Calculated properties

Ge2STe (Pm), +1.6% biaxial strain in the (100) plane, other dimensions held by DFT-PBE (remark: doubtful) → strain-induced change in total energy 1.977 meV/atom
CN3Ti4 (#123), uniaxial [001] strain of +1% by GFN1-xTB (tight binding) → strain-induced change in total energy 1.010 meV/atom, uniaxial stress (+ tensile, − compressive) 2.934 GPa
MgO4SiZn (#24), uniaxial [010] strain of +0.5% by MACE-MPA-0 (machine-learned potential) → strain-induced change in total energy 0.054 meV/atom, uniaxial stress (+ tensile, − compressive) 0.294 GPa
Cu5NiSn2 (Amm2), -3% biaxial strain in the (010) plane, other dimensions held by DFT (r2SCAN) (remark: doubtful) → strain-induced change in total energy 26.41 meV/atom
AlN3Ti4 (#194), +2% (0001) biaxial strain, out-of-plane dimension fixed by PET-MAD-S 1.6 (machine-learned potential) → strain-induced change in total energy 12.34 meV/atom, half-trace of the in-plane stress tensor (compression negative) 8.442 GPa
ordered Sn0.25Si0.75C (#156), biaxial ε_∥ = +1%, (0001) plane by PET-OMat-S (machine-learned potential) → strain-induced change in total energy 3.140 meV/atom, half-trace of the in-plane stress tensor (compression negative) 4.119 GPa
ordered In0.5GaAl0.5O3 (#146), uniaxial [0001] strain of +3% by MACE-MPA-0 (machine-learned potential) → strain-induced change in total energy 6.947 meV/atom, uniaxial stress (+ tensile, − compressive) 7.305 GPa
high cristobalite (O2Si), uniaxial [001] strain of -2.4% by DFT-PBE → strain-induced change in total energy 2.490 meV/atom, uniaxial stress (+ tensile, − compressive) -1.807 GPa
Co2Fe3Pd2 (#160), uniaxial [0001] strain of -2.4% by EAM (force field) → strain-induced change in total energy 4.990 meV/atom, uniaxial stress (+ tensile, − compressive) -5.311 GPa
N7Sc4Y3 (#8), -3% (001) biaxial strain, out-of-plane dimension fixed by SevenNet-l3i5 (machine-learned potential) → strain-induced change in total energy 33.63 meV/atom, half-trace of the in-plane stress tensor (compression negative) -14.68 GPa
8H-CSi, biaxial ε_∥ = -0.8%, (10-10) plane by DFT-PBEsol → strain-induced change in total energy 2.422 meV/atom, half-trace of the in-plane stress tensor (compression negative) -4.500 GPa
rock-salt SnTe (#225), biaxial ε_∥ = +1%, (001) plane by DFT-PBE → strain-induced change in total energy 2.333 meV/atom, half-trace of the in-plane stress tensor (compression negative) 1.086 GPa
SnMoS2Se2 (P-6m2), +2% biaxial strain in the (0001) plane by rev-vdW-DF2 → strain-induced change in total energy 9.849 meV/atom, half-trace of the in-plane stress tensor (compression negative) 3.677 GPa
ordered In0.6Al0.4As0.4Sb0.6 (#44), sheared by +4.5% between the [010] and [100] axes by DFT-PBE → strain-induced change in total energy 3.385 meV/atom, σ_shear 0.780 GPa
GeHfN8Si2Sn2 (#6), biaxial ε_∥ = +0.8%, (001) plane by DFT (LDA) → strain-induced change in total energy 1.264 meV/atom, half-trace of the in-plane stress tensor (compression negative) 1.885 GPa
Cl6Cs2ScTl (#225), biaxial ε_∥ = +1.6%, (001) plane by MACE-MPA-0 (machine-learned potential) → strain-induced change in total energy 2.518 meV/atom, half-trace of the in-plane stress tensor (compression negative) 0.679 GPa
B1 NSc, uniaxial [001] strain of +3% by MACE-MPA-0+D3(BJ) (machine-learned potential) → strain-induced change in total energy 11.04 meV/atom, uniaxial stress (+ tensile, − compressive) 9.988 GPa
AlGa4InN6 (#8), biaxial ε_∥ = -1%, (010) plane by GFN1-xTB (tight binding) → strain-induced change in total energy 1.561 meV/atom, half-trace of the in-plane stress tensor (compression negative) -1.860 GPa
Al2GaN6Sc3 (#38), +2.4% (100) biaxial strain, out-of-plane dimension fixed by PET-OMat-S+D3(BJ) (machine-learned potential) → strain-induced change in total energy 17.25 meV/atom, half-trace of the in-plane stress tensor (compression negative) 9.113 GPa
Nb2O10TaV (#6), uniaxial [010] strain of +2% by PET-MAD-S 1.6 (machine-learned potential) → strain-induced change in total energy 3.147 meV/atom, uniaxial stress (+ tensile, − compressive) 3.810 GPa
ordered Ga0.75Al0.25N (#8), biaxial ε_∥ = +2%, (001) plane by PET-OMat-S+D3(BJ) (machine-learned potential) → strain-induced change in total energy 9.113 meV/atom, half-trace of the in-plane stress tensor (compression negative) 6.327 GPa
ordered Ga0.5Al0.5As0.5Sb0.5 (#160), biaxial ε_∥ = -2%, (0001) plane by PET-OMat-S (machine-learned potential) → strain-induced change in total energy 7.807 meV/atom, half-trace of the in-plane stress tensor (compression negative) -2.371 GPa
FeO3P (#160), -1.5% (0001) biaxial strain, out-of-plane dimension fixed by PET-OMat-S (machine-learned potential) → strain-induced change in total energy 5.461 meV/atom, half-trace of the in-plane stress tensor (compression negative) -4.438 GPa
H2KO3PTe (#8), uniaxial ε_[010] = +2.4%, ε_⊥ = 0 by DFT (r2SCAN) → strain-induced change in total energy 1.076 meV/atom, uniaxial stress (+ tensile, − compressive) 1.187 GPa